First-principles data

Task: estimate the LDA result for Zr6Si2P [P-62m] (on the lattice of Zr6Al2P).
Answer: N(E) within ~0.2 eV of E_F 0.457 states/eV per atom

Task: estimate the HSE06 result for In2B3P2Sb3 [Imm2] (on the lattice of In2B3As2Sb3).
Answer: N(E) within ~0.2 eV of E_F 0.087 states/eV per atom

Q: What does r2SCAN give for Ca2MgGa3 [R-3m]?
A: The N(E) within ~0.2 eV of E_F is 0.423 states/eV per atom, the free-carrier plasma energy averaged over all directions is 6.208 eV, the ħω_p,ab is 6.854 eV, the unscreened plasma frequency along c is 4.653 eV, the directionally averaged resistivity–mean free path product is 11.80 10⁻¹⁶ Ω m² and the resistivity–mean free path product in the basal plane is 10.35 10⁻¹⁶ Ω m².

Q: What does r2SCAN give for TiPtAl5 [P4/mmm]?
A: The N(E) within ~0.2 eV of E_F is 0.439 states/eV per atom.

Q: What does LDA give for TaNi6Cd [P4/mmm] (at the lattice parameters of TaNi6In)?
A: The N(E) within ~0.2 eV of E_F is 0.885 states/eV per atom.

Q: What does r²SCAN+SOC give for Mo4SnPN2 [P-6m2] (at the lattice parameters of Ti4SnPN2)?
A: The N(E) within ~0.2 eV of E_F is 0.788 states/eV per atom.

Task: estimate the HSEsol result for LaHg3Al [I4mm] (+0.5% equibiaxial strain in (001)).
Answer: N(E) within ~0.2 eV of E_F 0.328 states/eV per atom

Q: What does HSE06 give for AgInGa2 [Pmm2] (at the lattice parameters of AgInSn2) (remark: doubtful: it relaxed to a cell whose proportions differ from the given one's by over 8%)?
A: The N(E) within ~0.2 eV of E_F is 0.483 states/eV per atom and the mean carrier speed at the Fermi energy is 8.412 10⁵ m/s.